Computed values

1. the reaction COH* → CO* + H* on Mo/Si-terminated tetragonal MoSi2(110): rev-vdW-DF2 (remark: this method missed its lab check) energy barrier for the surface reaction from the adsorbed initial state 0.91 eV
2. reaction Cu(iPr-amd)* → Cu* + iPr-amd* on Al-terminated θ-CuAl2(001) precovered with 2.7 CH3CH(CH2)CH3 per nm², 1.83 nm² cell, iPr-amd: N,N'-diisopropylacetamidinate: optB88-vdW//rev-vdW-DF2 (remark: the same calculation in rev-vdW-DF2 missed its lab check on clean surfaces' barriers; the surface itself rearranges; the layer rearranges into a lower form than its reference; counts from the reactant's rearranged layer; the search may have missed a lower arrangement of the layer) energy barrier for the surface reaction from the adsorbed initial state 0.72 eV
3. reaction Rh(acac)(cod)* → Rh(acac)* + cod* on Rh(111) precovered with 5.7 CO per nm², 1.57 nm² cell, acac: acetylacetonate, cod: 1,5-cyclooctadiene: r2SCAN+rVV10//rev-vdW-DF2 (remark: the same calculation in rev-vdW-DF2 missed its lab check on clean surfaces' barriers; only an estimate, as no saddle converged; the slab's lower magnetic state isn't used) energy barrier for the surface reaction from the adsorbed initial state 2.65 eV, E_TS relative to the gas-phase reactant -1.10 eV
4. splitting of surface-bound SiCH3 into surface-bound CH3 and one silicon adatom on the cobalt/silicon-terminated (110) face of CoSi2: optB88-vdW//rev-vdW-DF2 (remark: the same calculation in rev-vdW-DF2 missed its lab check) energy barrier for the surface reaction from the adsorbed initial state 1.44 eV
5. CH3CH2I(ad) → C2H5(ad) + I(ad) on Mo(110) with toluene precoverage 1.1 nm⁻², cell cross-section 1.75 nm^2: rev-vdW-DF2 (remark: this method missed its lab check on clean surfaces' barriers; further bonds break past the saddle) energy barrier for the surface reaction from the adsorbed initial state 0.12 eV, reverse activation barrier from the separately adsorbed products 2.23 eV
6. reaction Ni(acac)2* → Ni(CH3C(O)CHC(CH2)O)(acac)* + H* on Ni/Si-terminated NiSi(111) precovered with 3.9 CH3 per nm², 1.54 nm² cell, acac: acetylacetonate: optB88-vdW//rev-vdW-DF2 (remark: the same calculation in rev-vdW-DF2 missed its lab check on clean surfaces' barriers) energy barrier for the surface reaction from the adsorbed initial state 1.17 eV
7. the reaction CH2OH* → CH2* + OH* on Ir(100): RPBE//rev-vdW-DF2 energy barrier for the surface reaction from the adsorbed initial state 0.75 eV
8. reaction Ru(cymene)(chd)* → Ru(cyclo[C(CH(CH2)(CH3))CHCHC(CH3)CHCH])(chd)* + H* on Ru(10-15) precovered with 11.8 H per nm², 1.69 nm² cell, chd: 1,3-cyclohexadiene, cymene: p-cymene: r2SCAN+rVV10//rev-vdW-DF2 (remark: the same calculation in rev-vdW-DF2 missed its lab check on clean surfaces' barriers; an adsorbate's ring lies on the surface, and has nearly left its metal; an adsorbed state may be short-lived; it may split as it lands; the barrier may be far too high, as the path may not begin at the reactant's lowest pose) energy barrier for the surface reaction from the adsorbed initial state 1.21 eV
9. reaction Ta((CH3)3CN)(HN(CH3)2)(N(CH3)2)2N* → Ta((CH3)3CN)(N(CH3)2)2N* + HN(CH3)2* on N-terminated ε-TaN(10-11): RPBE//rev-vdW-DF2 energy barrier for the surface reaction from the adsorbed initial state 0.29 eV
10. RuCl2(CO)2* → RuCl(CO)2* + Cl* on Al/Ru-terminated RuAl(110): r2SCAN+rVV10//rev-vdW-DF2 (remark: the same calculation in rev-vdW-DF2 missed its lab check; the slab's lower magnetic state isn't used) energy barrier for the surface reaction from the adsorbed initial state 0.37 eV
11. bond scission in adsorbed CHC yielding C2* + H* on the Si/Ti-terminated (131) plane of the C54 polymorph of TiSi2 (Miller indices for a < b < c): optB88-vdW//rev-vdW-DF2 (remark: the same calculation in rev-vdW-DF2 missed its lab check) energy barrier for the surface reaction from the adsorbed initial state 0.98 eV
12. N(CH3)2 transfer from adsorbed Al(CH2CHCH2)(N(CH3)2) to the Al-terminated NiAl(100) surface (leaving adsorbed Al(CH2CHCH2)): optB88-vdW//rev-vdW-DF2 (remark: the same calculation in rev-vdW-DF2 missed its lab check) energy barrier for the surface reaction from the adsorbed initial state 0.76 eV
13. the reaction ZrHF3* → ZrF3* + H* on Al-terminated D023-ZrAl3(110): r2SCAN+rVV10//rev-vdW-DF2 (remark: the same calculation in rev-vdW-DF2 missed its lab check) energy barrier for the surface reaction from the adsorbed initial state 0.80 eV
14. the reaction SiHCl3* → SiCl3* + H* on Si-terminated NbSi2(10-12) precovered with 5.2 I per nm², 1.53 nm² cell: r2SCAN+rVV10//rev-vdW-DF2 (remark: the same calculation in rev-vdW-DF2 missed its lab check on clean surfaces' barriers; the surface itself rearranges) energy barrier for the surface reaction from the adsorbed initial state 1.00 eV
15. CH3CHCH3* → CH3CHCH2* + H* on Si/Ti-terminated Ti5Si3(0001): optB88-vdW//rev-vdW-DF2 (remark: the same calculation in rev-vdW-DF2 missed its lab check; the program warned about an electronic state; the barrier may be too low, as DFT didn't follow the whole path) energy barrier for the surface reaction from the adsorbed initial state 0.86 eV
16. Al(C2H5)3* dissociation to Al(C2H5)2* and C2H5* on the Al-terminated Al3Ti(110) surface at a precoverage of 7.1 Br nm⁻², cell cross-section 1.4 nm^2: r2SCAN+rVV10//rev-vdW-DF2 (remark: the same calculation in rev-vdW-DF2 missed its lab check on clean surfaces' barriers; the surface itself rearranges; the layer has a lower arrangement that the search missed; the search may have missed a lower arrangement of the layer; may include a further rebuilding of the surface; only an estimate, as no saddle converged) energy barrier for the surface reaction from the adsorbed initial state 1.37 eV
17. dissociation of adsorbed CHCHCH into adsorbed C2H2 and CH on the Al-terminated Ni2Al3(10-11) surface: rev-vdW-DF2 (remark: this method missed its lab check; a much lower path may exist) energy barrier for the surface reaction from the adsorbed initial state 1.50 eV
18. Ni(CH3N(CH3)CH2CHN(CH3)CH3)Cl2* → NiCl2* + CH3N(CH3)CH2CHN(CH3)CH3* on Ni(111): optB88-vdW//rev-vdW-DF2 (remark: the same calculation in rev-vdW-DF2 missed its lab check; the barrier may be far too high, as the path may not begin at the reactant's lowest pose) energy barrier for the surface reaction from the adsorbed initial state 0.99 eV